Simulation summary

1. Ba$_{6}$RhPdIn (P312): r²SCAN principal component of the electric field gradient at the barium site 7.58 ×10²¹ V/m², η of the EFG at Ba 0.91, absolute value of eQV_zz/h at the barium nucleus 43.2 MHz, highest ν$_{NQR}$(Ba) 24.5 MHz, principal component of the electric field gradient at the rhodium site -0.29 ×10²¹ V/m², η of the EFG at Rh 0.00
2. Lu2Ni3Si5 (Ibam): r²SCAN principal component of the electric field gradient at the lutetium site 7.87 ×10²¹ V/m², η of the EFG at Lu 0.79, absolute value of eQV_zz/h at the lutetium nucleus 664 MHz, highest ν$_{NQR}$(Lu) 133 MHz